Computed values

the reaction Rh(acac)(cod)* → Rh(cyclo[CCH2CH2CHCHCH2CH2CH])(acac)* + H* on Rh(211) precovered with 4.5 Si per nm² (1.78 nm² cell, acac: acetylacetonate, cod: 1,5-cyclooctadiene) was studied in RPBE//rev-vdW-DF2, where its barrier height from the adsorbed reactant to the transition state equals 1.14 eV and its Ea,app (from the gas-phase reactant) equals 0.93 eV.

the elementary step HCOOH* → CHOH* + O* on the Ru(0001) surface precovered by 1.9 chd nm⁻² (1.59 nm² cell, chd: 1,3-cyclohexadiene) was studied in optB88-vdW//rev-vdW-DF2 (remark: the same calculation in rev-vdW-DF2 missed its lab check on clean surfaces' barriers), where its barrier height from the adsorbed reactant to the transition state equals 0.75 eV.